Simulation summary

ωB97M-V without VV10//ωB97X-D3(BJ) run on gaseous WCl5(NH2), name: amidopentachlorotungsten finished: dipole moment = 3.53 D
ωB97M-V//ωB97X-D3(BJ) run on the gas-phase dissociative ionization e⁻ + TaF2Cl3 → TaF2Cl2⁺ + Cl + 2 e⁻ (remark: not checked against measurements) finished: thermochemical threshold energy at 0 K = 11.39 eV
rev-vdW-DF2 with spin-orbit coupling run on 5L-MoS₂ (AbA BcB CaC AbA BcB), bottom-up stacking notation, uppercase anions (remark: not checked against measurements) finished: valence band maximum relative to the vacuum above (at Γ) = -5.620 eV, share of the valence band maximum on layer 1 from the bottom = 1 %, share of the valence band maximum on layer 2 from the bottom = 7 %, share of the valence band maximum on layer 3 from the bottom = 28 %, share of the valence band maximum on layer 4 from the bottom = 47 %, share of the valence band maximum on layer 5 from the bottom = 18 %
LAK on r2SCAN geometries run on amorphous In-Ga-Zn-O (In:Ga:Zn = 4:2:3), H atom (neighbours In at 1.78 Å (which has 5 O), In at 2.07 Å (4 O), In at 2.35 Å (6 O); nearest O at 2.50 and 2.58 Å; H at 2.21 Å) at an O vacancy holding two H (charge 0; as two H on metals; the missing O was bonded to 3 In; nearest metals In at 2.0 Å, In at 2.2 Å, In at 2.3 Å, Ga at 3.0 Å and Zn at 3.1 Å) (remark: such values missed their lab check, which had only other elements; a learned potential made the glass) finished: quadrupole coupling C_Q of ²H = 0.067 MHz, field-gradient asymmetry η = 0.24
RPBE-D3//r2SCAN+rVV10 run on SF₆ adsorbed on the hydroxylated monoclinic HfO₂ (1̄11) surface (2.3 terminal OH/nm² and 2.3 bridging OH/nm²), undissociated, 0.76 molecules/nm² (remark: not checked against measurements) finished: adsorption energy (negative if bound) = -0.23 eV
RPBE//rev-vdW-DF2 run on an adlayer of NO on Si/Ti-terminated C54-TiSi2(131) (axes a < b < c), 1.11 nm² cell (remark: not checked against measurements; the surface itself rearranges; at best metastable in rev-vdW-DF2) finished: mean adsorption energy per adsorbate (negative if bound) (7.2 per nm²) = -1.90 eV, mean adsorption energy per adsorbate (negative if bound) (8.1 per nm²) = -1.78 eV
CCSD(T)//ωB97X-D3(BJ) run on gas-phase dissociative ionization e⁻ + SiF2(NEtMe) → SiF2 + NEtMe⁺ (rearranged) + 2 e⁻ (remark: not checked against measurements) finished: thermochemical threshold energy at 0 K = 7.25 eV
binary-encounter-Bethe (BEB) theory on Hartree-Fock orbitals with an ωB97M-V threshold run on gaseous SiH3Br, name: bromosilane (remark: not checked against measurements) finished: peak total electron-impact ionization cross section = 8.43 Å², electron energy at the peak of the ionization cross section = 61 eV
harmonic transition-state theory on rev-vdW-DF2 run on reaction Ni(NO)* → Ni* + NO* on Ni-terminated δ-Ni2Si(100) (axes b < a < c) (remark: this method missed its lab check on barriers; an earlier saddle may be higher) finished: log10 of the forward rate constant in s⁻¹ (200 °C) = 7.7, log10 of the forward rate constant in s⁻¹ (300 °C) = 8.4, log10 of the forward rate constant in s⁻¹ (400 °C) = 8.9, log10 of the backward rate constant in s⁻¹ (300 °C, per site at unit coverages) = 9.5
scalar-relativistic r2SCAN run on an isolated pair of neutral Be and Mg atoms, lowest electronic state found, relative to the separate atoms (remark: not checked against measurements) finished: interaction energy (2 Å apart) = 1.143 eV, interaction energy (2.2 Å apart) = 0.469 eV, interaction energy (2.4 Å apart) = 0.048 eV, interaction energy (2.6 Å apart) = -0.143 eV
PBE0-D3(BJ)//ωB97X-D3(BJ) run on gas-phase ion-pair formation e⁻ + Ru(acac)3 → Ru(acac)2⁺ + acac⁻ + e⁻, acac: acetylacetonato (remark: not checked against measurements; an electronic state is unsure) finished: thermochemical threshold energy at 0 K = 6.70 eV
ωB97M-V//ωB97X-D3(BJ) run on gas-phase dissociation hfac⁻ → CF3CCHC(O)CF3⁻ + O, parent molecule: the neutral radical of the hexafluoroacetylacetonato ligand (remark: not checked against measurements) finished: dissociation energy at 0 K = 6.32 eV